Calculated properties

| Formula | System | Method | Remark | Result |
|---|---|---|---|---|
| reaction SiH2I2* → SiHI2* + H* on Si-terminated PtSi(011) (axes b < a < c) precovered with 6.3 Cl per nm² | 1.58 nm² cell | rev-vdW-DF2 | this method missed its lab check on clean surfaces' barriers; the surface itself rearranges; it binds differently on the clean surface | coverage-induced shift of the transition-state energy from its clean-surface value, both relative to the gas phase 1.15 eV |
| rutile TiO2(110) after surface fluorination to a terminal F coverage of 5.2/nm² and a bridging F coverage of 5.2/nm² | etch step *TiF + HF(g) → *TiF-F + H (on 1 O) (HF splitting its H-F bond), 1.15 nm² cell | rev-vdW-DF2//r2SCAN+rVV10 | not checked against measurements; an adsorbed atom ends beneath the surface; other bonds change too; sensitive to the slab's thickness; the surface is metastable, as it has a lower form | energy change for the same dissociation on going from isolated reactants to the most stable product identified (whose bonding need not match the equation) 0.07 eV |